DFT results

Formula  Case  Method  Remark  Result
ligand-exchange reaction Ir(acac)(CO)2 + SiH2I2 → IrI(CO)2 + SiH2IOC(CH3)(CHC(CH3)(O)) in the gas phase  acac: acetylacetonate  transition-state theory with Eckart tunneling on ωB97M-V//ωB97X-D3(BJ)  not checked against measurements  log10 of the rate constant in cm³ molecule⁻¹ s⁻¹ (100 °C, high-pressure limit) -25.2; log10 of the rate constant in cm³ molecule⁻¹ s⁻¹ (200 °C, high-pressure limit) -23.2; log10 of the rate constant in cm³ molecule⁻¹ s⁻¹ (300 °C, high-pressure limit) -21.9; log10 of the rate constant in cm³ molecule⁻¹ s⁻¹ (400 °C, high-pressure limit) -21.0
the gas-phase reaction MoOF4 + cyclo[NHSiH2NHSiH2] → MoO(NHSiH2NHSiH2F)F3  second reactant: a molecular model of a silazane ring of two Si; surface modeled: silicon nitride  transition-state theory with Eckart tunneling on CCSD(T)//ωB97X-D3(BJ)  not checked against measurements; a structure keeps a stray imaginary mode; overstated, as the saddle lies below the reactants; its basis overbinds saddles with such heavy atoms, so the barrier is probably too low  log10 of the rate constant in cm³ molecule⁻¹ s⁻¹ (100 °C, high-pressure limit) -9.6; log10 of the rate constant in cm³ molecule⁻¹ s⁻¹ (200 °C, high-pressure limit) -10.2; log10 of the rate constant in cm³ molecule⁻¹ s⁻¹ (300 °C, high-pressure limit) -10.9; log10 of the rate constant in cm³ molecule⁻¹ s⁻¹ (400 °C, high-pressure limit) -11.5
gas-phase abstraction reaction of H atoms with MoO2Cl2 to give MoO2Cl and HCl  -  transition-state theory with Eckart tunneling on PBE0-D3(BJ)//ωB97X-D3(BJ)  not checked against measurements; a lower saddle may exist  log10 of the rate constant in cm³ molecule⁻¹ s⁻¹ (100 °C, high-pressure limit) -12.1; log10 of the rate constant in cm³ molecule⁻¹ s⁻¹ (200 °C, high-pressure limit) -11.8; log10 of the rate constant in cm³ molecule⁻¹ s⁻¹ (300 °C, high-pressure limit) -11.6; log10 of the rate constant in cm³ molecule⁻¹ s⁻¹ (400 °C, high-pressure limit) -11.4
the gas-phase addition MoO2I2 + SiH4 → Mo(SiH3O)(OH)I2  -  transition-state theory with Eckart tunneling on ωB97M-V//ωB97X-D3(BJ)  not checked against measurements; needs a change of spin, so may be far slower; may be far slower at low pressure; a path in another spin may be far faster  log10 of the rate constant in cm³ molecule⁻¹ s⁻¹ (100 °C, singlet path, high-pressure limit) -39.2; log10 of the rate constant in cm³ molecule⁻¹ s⁻¹ (200 °C, singlet path, high-pressure limit) -34.0; log10 of the rate constant in cm³ molecule⁻¹ s⁻¹ (300 °C, singlet path, high-pressure limit) -30.4; log10 of the rate constant in cm³ molecule⁻¹ s⁻¹ (400 °C, singlet path, high-pressure limit) -27.9
the gas-phase ligand exchange WCl6 + AlI3 → WCl5I + AlClI2  -  transition-state theory with Eckart tunneling on PBE0-D3(BJ)//ωB97X-D3(BJ)  not checked against measurements  log10 of the rate constant in cm³ molecule⁻¹ s⁻¹ (100 °C, high-pressure limit) -16.9; log10 of the rate constant in cm³ molecule⁻¹ s⁻¹ (200 °C, high-pressure limit) -16.6; log10 of the rate constant in cm³ molecule⁻¹ s⁻¹ (300 °C, high-pressure limit) -16.3; log10 of the rate constant in cm³ molecule⁻¹ s⁻¹ (400 °C, high-pressure limit) -16.2
gas-phase ligand-exchange reaction Rh(CH2CHCH2)3 + AlH3 → RhH(CH2CHCH2)2 + AlH2(CH2CHCH2)  -  transition-state theory with Eckart tunneling on r2SCAN-D4//ωB97X-D3(BJ)  not checked against measurements; one step's saddle wasn't found in DFT; overstated, as the saddle lies below the reactants; the pair may be trapped as a complex  log10 of the rate constant in cm³ molecule⁻¹ s⁻¹ (100 °C, high-pressure limit) -11.4; log10 of the rate constant in cm³ molecule⁻¹ s⁻¹ (200 °C, high-pressure limit) -12.0; log10 of the rate constant in cm³ molecule⁻¹ s⁻¹ (300 °C, high-pressure limit) -12.3; log10 of the rate constant in cm³ molecule⁻¹ s⁻¹ (400 °C, high-pressure limit) -12.5
gas-phase ligand-exchange reaction SiH3N(CH3)2 + Al(CH3)2Cl → SiH2ClN(CH3)2 + AlH(CH3)2  -  transition-state theory with Eckart tunneling on r2SCAN-D4//ωB97X-D3(BJ)  not checked against measurements  log10 of the rate constant in cm³ molecule⁻¹ s⁻¹ (100 °C, high-pressure limit) -21.2; log10 of the rate constant in cm³ molecule⁻¹ s⁻¹ (200 °C, high-pressure limit) -20.1; log10 of the rate constant in cm³ molecule⁻¹ s⁻¹ (300 °C, high-pressure limit) -19.3; log10 of the rate constant in cm³ molecule⁻¹ s⁻¹ (400 °C, high-pressure limit) -18.8
the gas-phase ligand exchange PtCl2(CO)2 + BH3 → PtHCl(CO)2 + BH2Cl  -  transition-state theory with Eckart tunneling on PW6B95-D3(BJ)//ωB97X-D3(BJ)  not checked against measurements; overstated, as the saddle lies below the reactants  log10 of the rate constant in cm³ molecule⁻¹ s⁻¹ (100 °C, high-pressure limit) -11.2; log10 of the rate constant in cm³ molecule⁻¹ s⁻¹ (200 °C, high-pressure limit) -11.6; log10 of the rate constant in cm³ molecule⁻¹ s⁻¹ (300 °C, high-pressure limit) -11.9; log10 of the rate constant in cm³ molecule⁻¹ s⁻¹ (400 °C, high-pressure limit) -12.1
gas-phase ligand exchange Rh(cod)Cp + AlH3 → RhH(cod) + AlH2Cp  cod: 1,5-cyclooctadiene  transition-state theory with Eckart tunneling on ωB97M-V//ωB97X-D3(BJ)  not checked against measurements; in ωB97M-V at 300 °C it's limited by the products' separation, so only an upper bound; one step's saddle wasn't found in DFT  log10 of the rate constant in cm³ molecule⁻¹ s⁻¹ (100 °C, high-pressure limit) -24.6; log10 of the rate constant in cm³ molecule⁻¹ s⁻¹ (200 °C, high-pressure limit) -20.8; log10 of the rate constant in cm³ molecule⁻¹ s⁻¹ (300 °C, high-pressure limit) -18.4; log10 of the rate constant in cm³ molecule⁻¹ s⁻¹ (400 °C, high-pressure limit) -16.7
gas-phase ligand-exchange reaction SiCl(CH3)3 + SiH2Cl2 → SiCl2(CH3)2 + SiH2ClCH3  -  transition-state theory with Eckart tunneling on PW6B95-D3(BJ)//ωB97X-D3(BJ)  not checked against measurements  log10 of the rate constant in cm³ molecule⁻¹ s⁻¹ (100 °C, high-pressure limit) -46.7; log10 of the rate constant in cm³ molecule⁻¹ s⁻¹ (200 °C, high-pressure limit) -40.1; log10 of the rate constant in cm³ molecule⁻¹ s⁻¹ (300 °C, high-pressure limit) -35.8; log10 of the rate constant in cm³ molecule⁻¹ s⁻¹ (400 °C, high-pressure limit) -32.8
the gas-phase reaction MoO2Br2 + SiF(OSiH3)3 → MoO(OSi(OSiH3)3)Br2F  second reactant: a molecular model of a fluoride; surface modeled: silica  transition-state theory with Eckart tunneling on r2SCAN-D4//ωB97X-D3(BJ)  not checked against measurements; part of the path wasn't followed, so the barrier may be higher  log10 of the rate constant in cm³ molecule⁻¹ s⁻¹ (100 °C, high-pressure limit) -27.8; log10 of the rate constant in cm³ molecule⁻¹ s⁻¹ (200 °C, high-pressure limit) -25.4; log10 of the rate constant in cm³ molecule⁻¹ s⁻¹ (300 °C, high-pressure limit) -23.9; log10 of the rate constant in cm³ molecule⁻¹ s⁻¹ (400 °C, high-pressure limit) -22.8
formation of RuH(OH)(CO)4 from Ru(CO)4 and H2O by gas-phase oxidative addition  -  transition-state theory with Eckart tunneling on r2SCAN-D4//ωB97X-D3(BJ)  the same calculation in ωB97M-V missed its lab check on rates; may be far slower at low pressure  log10 of the rate constant in cm³ molecule⁻¹ s⁻¹ (100 °C, high-pressure limit) -22.2; log10 of the rate constant in cm³ molecule⁻¹ s⁻¹ (200 °C, high-pressure limit) -20.4; log10 of the rate constant in cm³ molecule⁻¹ s⁻¹ (300 °C, high-pressure limit) -19.2; log10 of the rate constant in cm³ molecule⁻¹ s⁻¹ (400 °C, high-pressure limit) -18.2
the gas-phase ligand exchange Ru(C2H5)Cp(CO)2 + SiCl4 → RuCpCl(CO)2 + SiCl3CH2CH3  -  transition-state theory with Eckart tunneling on PBE0-D3(BJ)//ωB97X-D3(BJ)  not checked against measurements; part of the path wasn't followed, so the barrier may be higher  log10 of the rate constant in cm³ molecule⁻¹ s⁻¹ (100 °C, high-pressure limit) -35.3; log10 of the rate constant in cm³ molecule⁻¹ s⁻¹ (200 °C, high-pressure limit) -31.1; log10 of the rate constant in cm³ molecule⁻¹ s⁻¹ (300 °C, high-pressure limit) -28.4; log10 of the rate constant in cm³ molecule⁻¹ s⁻¹ (400 °C, high-pressure limit) -26.5
gas-phase protolysis RhCp(CO)2 + HI → RhI(CO)2 + CpH  -  transition-state theory with Eckart tunneling on PBE0-D3(BJ)//ωB97X-D3(BJ)  the same calculation in ωB97M-V missed its lab check on rates  log10 of the rate constant in cm³ molecule⁻¹ s⁻¹ (100 °C, high-pressure limit) -24.2; log10 of the rate constant in cm³ molecule⁻¹ s⁻¹ (200 °C, high-pressure limit) -22.0; log10 of the rate constant in cm³ molecule⁻¹ s⁻¹ (300 °C, high-pressure limit) -20.6; log10 of the rate constant in cm³ molecule⁻¹ s⁻¹ (400 °C, high-pressure limit) -19.6
silylation channel of the gas-phase MoO2F2 + SiHCl3 reaction leading to MoO2(SiCl3)F + HF  -  transition-state theory with Eckart tunneling on PBE0-D3(BJ)//ωB97X-D3(BJ)  not checked against measurements  log10 of the rate constant in cm³ molecule⁻¹ s⁻¹ (100 °C, high-pressure limit) -37.7; log10 of the rate constant in cm³ molecule⁻¹ s⁻¹ (200 °C, high-pressure limit) -32.9; log10 of the rate constant in cm³ molecule⁻¹ s⁻¹ (300 °C, high-pressure limit) -29.6; log10 of the rate constant in cm³ molecule⁻¹ s⁻¹ (400 °C, high-pressure limit) -27.4
the gas-phase protolysis TiBr4 + CH3CH(CH3)OH → Ti(CH3CH(CH3)O)Br3 + HBr  -  transition-state theory with Eckart tunneling on r2SCAN-D4//ωB97X-D3(BJ)  the same calculation in ωB97M-V missed its lab check on rates  log10 of the rate constant in cm³ molecule⁻¹ s⁻¹ (100 °C, high-pressure limit) -15.3; log10 of the rate constant in cm³ molecule⁻¹ s⁻¹ (200 °C, high-pressure limit) -15.2; log10 of the rate constant in cm³ molecule⁻¹ s⁻¹ (300 °C, high-pressure limit) -15.1; log10 of the rate constant in cm³ molecule⁻¹ s⁻¹ (400 °C, high-pressure limit) -15.0
bimolecular gas-phase abstraction step SiCl3 + SiHCl3 → SiCl4 + SiHCl2  -  transition-state theory with Eckart tunneling on r2SCAN-D4//ωB97X-D3(BJ)  -  log10 of the rate constant in cm³ molecule⁻¹ s⁻¹ (100 °C, high-pressure limit) -21.7; log10 of the rate constant in cm³ molecule⁻¹ s⁻¹ (200 °C, high-pressure limit) -20.0; log10 of the rate constant in cm³ molecule⁻¹ s⁻¹ (300 °C, high-pressure limit) -19.0; log10 of the rate constant in cm³ molecule⁻¹ s⁻¹ (400 °C, high-pressure limit) -18.2
protonolysis reaction Pt(CH2CHCH2)2(g) + HCl(g) → Pt(CH2CHCH2)Cl(g) + CH3CHCH2(g)  -  transition-state theory with Eckart tunneling on PW6B95-D3(BJ)//ωB97X-D3(BJ)  the same calculation in ωB97M-V missed its lab check on rates; a lower saddle may exist  log10 of the rate constant in cm³ molecule⁻¹ s⁻¹ (100 °C, high-pressure limit) -23.3; log10 of the rate constant in cm³ molecule⁻¹ s⁻¹ (200 °C, high-pressure limit) -21.1; log10 of the rate constant in cm³ molecule⁻¹ s⁻¹ (300 °C, high-pressure limit) -19.6; log10 of the rate constant in cm³ molecule⁻¹ s⁻¹ (400 °C, high-pressure limit) -18.6
the gas-phase abstraction NbF5 + H → NbF4 + HF  -  transition-state theory with Eckart tunneling on CCSD(T)//ωB97X-D3(BJ)  not checked against measurements; its basis overbinds saddles with such heavy atoms, so the barrier is probably too low  log10 of the rate constant in cm³ molecule⁻¹ s⁻¹ (100 °C, high-pressure limit) -20.1; log10 of the rate constant in cm³ molecule⁻¹ s⁻¹ (200 °C, high-pressure limit) -18.1; log10 of the rate constant in cm³ molecule⁻¹ s⁻¹ (300 °C, high-pressure limit) -16.7; log10 of the rate constant in cm³ molecule⁻¹ s⁻¹ (400 °C, high-pressure limit) -15.8
gas-phase reaction HF + SiH(NH2)3 → H2 + SiF(NH2)3  second reactant: a molecular model of a hydride on nitride; surface modeled: silicon nitride  transition-state theory with Eckart tunneling on PBE0-D3(BJ)//ωB97X-D3(BJ)  not checked against measurements  log10 of the rate constant in cm³ molecule⁻¹ s⁻¹ (100 °C, high-pressure limit) -24.3; log10 of the rate constant in cm³ molecule⁻¹ s⁻¹ (200 °C, high-pressure limit) -22.1; log10 of the rate constant in cm³ molecule⁻¹ s⁻¹ (300 °C, high-pressure limit) -20.7; log10 of the rate constant in cm³ molecule⁻¹ s⁻¹ (400 °C, high-pressure limit) -19.6
silylation channel of the gas-phase AlH(CH3)2 + Si2Cl6 reaction leading to Al(SiCl3)(CH3)2 + SiHCl3  -  transition-state theory with Eckart tunneling on ωB97M-V//ωB97X-D3(BJ)  not checked against measurements; a far lower saddle may exist  log10 of the rate constant in cm³ molecule⁻¹ s⁻¹ (100 °C, high-pressure limit) -23.8; log10 of the rate constant in cm³ molecule⁻¹ s⁻¹ (200 °C, high-pressure limit) -21.9; log10 of the rate constant in cm³ molecule⁻¹ s⁻¹ (300 °C, high-pressure limit) -20.7; log10 of the rate constant in cm³ molecule⁻¹ s⁻¹ (400 °C, high-pressure limit) -19.8
the gas-phase reaction MoO2Br2 + HOSiH2OSiH2OH → MoO2(OSiH2OSiH2OH)Br + HBr  second reactant: a molecular model of a pair of neighbouring silanols; surface modeled: silica  transition-state theory with Eckart tunneling on PW6B95-D3(BJ)//ωB97X-D3(BJ)  not checked against measurements; a proton relay through the neighboring OH wasn't searched, and can be far lower; another of the model's groups binds in the highest saddle, which may lie too low  log10 of the rate constant in cm³ molecule⁻¹ s⁻¹ (100 °C, high-pressure limit) -17.8; log10 of the rate constant in cm³ molecule⁻¹ s⁻¹ (200 °C, high-pressure limit) -17.6; log10 of the rate constant in cm³ molecule⁻¹ s⁻¹ (300 °C, high-pressure limit) -17.4; log10 of the rate constant in cm³ molecule⁻¹ s⁻¹ (400 °C, high-pressure limit) -17.2
bimolecular gas-phase abstraction step SiCl3 + HfCl4 → SiCl4 + HfCl3  -  transition-state theory with Eckart tunneling on ωB97M-V//ωB97X-D3(BJ)  not checked against measurements; strong spin-orbit coupling is left out  log10 of the rate constant in cm³ molecule⁻¹ s⁻¹ (100 °C, high-pressure limit) -19.7; log10 of the rate constant in cm³ molecule⁻¹ s⁻¹ (200 °C, high-pressure limit) -18.7; log10 of the rate constant in cm³ molecule⁻¹ s⁻¹ (300 °C, high-pressure limit) -18.0; log10 of the rate constant in cm³ molecule⁻¹ s⁻¹ (400 °C, high-pressure limit) -17.5
the gas-phase ligand exchange WO2Cl2 + SiH3N(CH3)2 → WO2(N(CH3)2)Cl + SiH3Cl  -  transition-state theory with Eckart tunneling on r2SCAN-D4//ωB97X-D3(BJ)  not checked against measurements  log10 of the rate constant in cm³ molecule⁻¹ s⁻¹ (100 °C, high-pressure limit) -18.3; log10 of the rate constant in cm³ molecule⁻¹ s⁻¹ (200 °C, high-pressure limit) -17.8; log10 of the rate constant in cm³ molecule⁻¹ s⁻¹ (300 °C, high-pressure limit) -17.5; log10 of the rate constant in cm³ molecule⁻¹ s⁻¹ (400 °C, high-pressure limit) -17.2
gas-phase abstraction reaction of H atoms with InF3 to give InF2 and HF  -  transition-state theory with Eckart tunneling on CCSD(T)//ωB97X-D3(BJ)  this method's rates of abstraction were about tenfold off measurements; overstated, as the saddle lies below the reactants; its basis overbinds saddles with such heavy atoms, so the barrier is probably too low  log10 of the rate constant in cm³ molecule⁻¹ s⁻¹ (100 °C, high-pressure limit) -11.5; log10 of the rate constant in cm³ molecule⁻¹ s⁻¹ (200 °C, high-pressure limit) -11.2; log10 of the rate constant in cm³ molecule⁻¹ s⁻¹ (300 °C, high-pressure limit) -11.0; log10 of the rate constant in cm³ molecule⁻¹ s⁻¹ (400 °C, high-pressure limit) -10.9
silylation channel of the gas-phase RhCl(PF3)2 + Si2H6 reaction leading to Rh(SiH3)(PF3)2 + SiH3Cl  -  transition-state theory with Eckart tunneling on ωB97M-V//ωB97X-D3(BJ)  not checked against measurements; in ωB97M-V at 300 °C it's limited by collisions, so only an upper bound; a far lower saddle may exist; overstated, as the saddle lies below the reactants  log10 of the rate constant in cm³ molecule⁻¹ s⁻¹ (100 °C, high-pressure limit) -9.5; log10 of the rate constant in cm³ molecule⁻¹ s⁻¹ (200 °C, high-pressure limit) -9.5; log10 of the rate constant in cm³ molecule⁻¹ s⁻¹ (300 °C, high-pressure limit) -9.4; log10 of the rate constant in cm³ molecule⁻¹ s⁻¹ (400 °C, high-pressure limit) -9.5
protonolysis reaction BCl3(g) + (CH3)2NNH2(g) → BCl2NHN(CH3)2(g) + HCl(g)  -  transition-state theory with Eckart tunneling on CCSD(T)//ωB97X-D3(BJ)  the same calculation in ωB97M-V missed its lab check on rates  log10 of the rate constant in cm³ molecule⁻¹ s⁻¹ (100 °C, high-pressure limit) -16.9; log10 of the rate constant in cm³ molecule⁻¹ s⁻¹ (200 °C, high-pressure limit) -16.5; log10 of the rate constant in cm³ molecule⁻¹ s⁻¹ (300 °C, high-pressure limit) -16.2; log10 of the rate constant in cm³ molecule⁻¹ s⁻¹ (400 °C, high-pressure limit) -15.9
gas-phase oxidative addition IrCp(CO) + CH3OH → IrH(CH3O)Cp(CO)  -  transition-state theory with Eckart tunneling on ωB97M-V//ωB97X-D3(BJ)  this method missed its lab check on rates; needs a change of spin, so may be far slower; overstated, as the saddle lies below the reactants; may be far slower at low pressure; a path in another spin may be far faster; strong spin-orbit coupling is left out  log10 of the rate constant in cm³ molecule⁻¹ s⁻¹ (100 °C, singlet path, high-pressure limit) -10.9; log10 of the rate constant in cm³ molecule⁻¹ s⁻¹ (200 °C, singlet path, high-pressure limit) -11.8; log10 of the rate constant in cm³ molecule⁻¹ s⁻¹ (300 °C, singlet path, high-pressure limit) -12.4; log10 of the rate constant in cm³ molecule⁻¹ s⁻¹ (400 °C, singlet path, high-pressure limit) -12.8
gas-phase ligand-exchange reaction MoO2F2 + Si2H6 → MoH(O)2F + SiH3SiH2F  -  transition-state theory with Eckart tunneling on CCSD(T)//ωB97X-D3(BJ)  not checked against measurements; its basis overbinds saddles with such heavy atoms, so the barrier is probably too low  log10 of the rate constant in cm³ molecule⁻¹ s⁻¹ (100 °C, high-pressure limit) -23.3; log10 of the rate constant in cm³ molecule⁻¹ s⁻¹ (200 °C, high-pressure limit) -21.4; log10 of the rate constant in cm³ molecule⁻¹ s⁻¹ (300 °C, high-pressure limit) -20.1; log10 of the rate constant in cm³ molecule⁻¹ s⁻¹ (400 °C, high-pressure limit) -19.2
protonolysis reaction RhCl3(g) + N2H4(g) → Rh(NH2NH)Cl2(g) + HCl(g)  -  transition-state theory with Eckart tunneling on PW6B95-D3(BJ)//ωB97X-D3(BJ)  the same calculation in ωB97M-V missed its lab check on rates; in ωB97M-V at 300 °C it's limited by collisions, so only an upper bound; a ground state's spin is unsure; overstated, as the saddle lies below the reactants  log10 of the rate constant in cm³ molecule⁻¹ s⁻¹ (100 °C, high-pressure limit) -9.4; log10 of the rate constant in cm³ molecule⁻¹ s⁻¹ (200 °C, high-pressure limit) -9.3; log10 of the rate constant in cm³ molecule⁻¹ s⁻¹ (300 °C, high-pressure limit) -9.3; log10 of the rate constant in cm³ molecule⁻¹ s⁻¹ (400 °C, high-pressure limit) -9.2
formation of NiH(CH3O)(CO)3 from Ni(CO)3 and CH3OH by gas-phase oxidative addition  -  transition-state theory with Eckart tunneling on ωB97M-V//ωB97X-D3(BJ)  this method missed its lab check on rates; a far lower saddle may exist; may be far slower at low pressure  log10 of the rate constant in cm³ molecule⁻¹ s⁻¹ (100 °C, high-pressure limit) -37.9; log10 of the rate constant in cm³ molecule⁻¹ s⁻¹ (200 °C, high-pressure limit) -32.7; log10 of the rate constant in cm³ molecule⁻¹ s⁻¹ (300 °C, high-pressure limit) -29.3; log10 of the rate constant in cm³ molecule⁻¹ s⁻¹ (400 °C, high-pressure limit) -26.9
silylation channel of the gas-phase In(CH3)3 + SiHCl3 reaction leading to In(SiCl3)(CH3)2 + CH4  -  transition-state theory with Eckart tunneling on CCSD(T)//ωB97X-D3(BJ)  not checked against measurements; its basis overbinds saddles with such heavy atoms, so the barrier is probably too low  log10 of the rate constant in cm³ molecule⁻¹ s⁻¹ (100 °C, high-pressure limit) -32.6; log10 of the rate constant in cm³ molecule⁻¹ s⁻¹ (200 °C, high-pressure limit) -29.0; log10 of the rate constant in cm³ molecule⁻¹ s⁻¹ (300 °C, high-pressure limit) -26.6; log10 of the rate constant in cm³ molecule⁻¹ s⁻¹ (400 °C, high-pressure limit) -24.8